Calculated properties

Calculations on N on O's site next to N on O's site in MgO (Fm-3m) (charge +3, spin 1/2, about C2v symmetry, nucleus: Mg with 4 O at 1.89 to 2.11 Å and 2 N at 1.98 to 2.54 Å, 2.54 Å from the atom with the most spin, mean of 2 alike) with PBEsol on HSE06 geometries yield a magnesium-25 quadrupole coupling constant eQV_zz/h of -5.40 MHz and a Voronoi spin population of the atom of 0.027 electrons. With DFT-HSE06, we obtain for Be on B's site next to interstitial H in BN (F-43m) (charge -1, spin 1/2, about C3v symmetry, nucleus: N with 4 B at 1.55 to 1.59 Å, 1.89 Å from the atom with the most spin, mean of 3 alike) (remark: this charge is never the stable one) a site-projected net spin of p character (PAW sphere) of 0.023 electrons. With harmonic transition-state theory on optB88-vdW//rev-vdW-DF2, we obtain for the reaction N2H4* → 2 NH2* on Ru(0001) precovered with 1.9 chd per nm² (1.59 nm² cell, chd: 1,3-cyclohexadiene) (remark: the same calculation in rev-vdW-DF2 missed its lab check on clean surfaces' barriers; any barrier to entering the layer is left out) a log10 of the reactive sticking coefficient at 300 °C, neglecting site blocking by the layer of 0.0. Calculations on the gas-phase abstraction Ta((CH3)3CN)(N(CH3)2)3 + CH3 → Ta(CH3C(CH2)(CH3)N)(N(CH3)2)3 + CH4 with ωB97X-D3(BJ) yield a S(TS) − S(separated reactants) at 298 K and 1 bar on the doublet spin surface of -127.7 J/(mol K) and a zero-point energy correction to the activation enthalpy from separated reactants (doublet pathway) of -3.6 kJ/mol. Calculations on gaseous SnMe3(OSiH3) (name: trimethyl(siloxo)tin) with CCSD(T)//ωB97X-D3(BJ) (remark: not checked against measurements; the ion is at best metastable; a dipole-bound anion wouldn't show in this basis) yield an adiabatic electron affinity (EA_a) of -0.08 eV. Calculations on HCl adsorbed on Al-terminated D023-ZrAl3(110) with detailed balance with unit sticking on rev-vdW-DF2 (remark: this method missed its lab check on binding energies) yield a desorption rate constant at 200 °C, log10(k/s⁻¹) of 11.2, a desorption rate constant at 300 °C, log10(k/s⁻¹) of 11.6 and a desorption rate constant at 400 °C, log10(k/s⁻¹) of 11.8. With harmonic transition-state theory on RPBE//rev-vdW-DF2, we obtain for the reaction Al(C$_2$H$_5$)$_3$I* + Cu* → Al(C$_2$H$_5$)$_2$I* + Cu(C$_2$H$_5$)* on Al/Cu-terminated η2-CuAl(001) (axes b < c < a) (remark: the path's real top is probably higher; only an estimate, as no saddle converged) a log10 of the site-normalized forward rate constant in s⁻¹ at unit coverages, 200 °C of 4.6, a log10 of the site-normalized forward rate constant in s⁻¹ at unit coverages, 300 °C of 6.0, a log10 of the site-normalized forward rate constant in s⁻¹ at unit coverages, 400 °C of 7.0 and a log10 k$_b$ (s⁻¹ per site, unit coverages) at 300 °C of 0.5. Calculations on gaseous Zr(NMe2)3(O2CH) (name: tris(dimethylamido)(formato)zirconium) with ωB97X-D3(BJ) yield a ZPE of 7.343 eV.